amorphous InGaZnO4 (a-InGaZnO4), O atom (bonded to 1 In, 2 Ga and 1 Zn; 2.90 Å from the defect) at an O vacancy (charge +2; the missing O was bonded to 1 In, 1 Ga and 1 Zn; nearest metals Zn at 2.0 Å, Ga at 2.3 Å, In at 2.5 Å, Ga at 3.1 Å and Ga at 3.3 Å); DFT-r2SCAN (remark: not checked against measurements; a learned potential made the glass; without the cell's charged background, about 0.2 eV higher per unit of positive charge; with the core hole its sign may differ); initial-state O 1s binding-energy shift (relative to its element's mean in the defect-free film): 0.58 eV; initial-state O 1s binding-energy shift (relative to the same atom without the defect): 0.03 eV